First-principles data

At the PBEsol level, Ga1 In3 S4 [Pm, monoclinic] shows an E_form of -0.54 eV atom⁻¹.
According to BLYP, N2 Ti1 Zr1 [P4/mmm, tetragonal] (remark: doubtful: it includes the strain energy of another functional's geometry) has an E_form of -1.81 eV atom⁻¹.
According to PET-OMat-S+D3(BJ) (machine-learned potential), As1 Bi4 Cl1 Te4 [C2/m, monoclinic] has an E_form of -0.26 eV atom⁻¹.
According to LDA, Cs1 Ga1 Se3 [P21/c, monoclinic] (remark: doubtful: it includes the strain energy of another functional's geometry) has an E_form of -0.77 eV atom⁻¹.
According to r2SCAN, Al6WO12 [R-3] has an E_form of -3.01 eV atom⁻¹.
According to r2SCAN, Mo2 N5 Ti2 Zr1 [C2/m, monoclinic] has an E_form of -1.27 eV atom⁻¹.
According to PBE, In2 P2 Sr1 [P63/mmc, hexagonal] (remark: doubtful: it includes the strain energy of another functional's geometry) has an E_form of -0.64 eV atom⁻¹.
At the optB86b-vdW level, Ge2 Si1 Sn1 [R3m, rhombohedral] (remark: doubtful: it includes the strain energy of another functional's geometry) shows an E_form of 0.09 eV atom⁻¹.
At the r2SCAN level, Th1 Y3 [Pm-3m, cubic] shows an E_form of 0.05 eV atom⁻¹.
At the PBE+D3(BJ) level, an ultrathin sheet of Ba1 F4 Sn1 [P4/nmm, tetragonal] (1L) shows an E_form of -3.11 eV atom⁻¹.
According to LAK, Ge1 Pt1 Ru1 Si1 [P21, monoclinic] (remark: doubtful: it includes the strain energy of another functional's geometry) has an E_form of -0.33 eV atom⁻¹.
According to SevenNet-0+D3(BJ) (machine-learned potential), an ultrathin sheet of Bi1 S3 Sb3 Te3 [Cm, monoclinic] (1L) has an E_form of -0.18 eV atom⁻¹.
According to PBE+D3(BJ), S1 Se3 Sn2 [C2/m, monoclinic] has an E_form of -0.40 eV atom⁻¹.
According to PBEsol+D3(BJ), In2PBr [Pmn21] has an E_form of -0.33 eV atom⁻¹.
According to PBEsol, Al3 La2 O12 Sc1 Y2 [P-4, tetragonal] has an E_form of -3.42 eV atom⁻¹.
According to WC, Co2 Ni1 Rh3 [R32, rhombohedral] (remark: doubtful: it includes the strain energy of another functional's geometry) has an E_form of 0.08 eV atom⁻¹.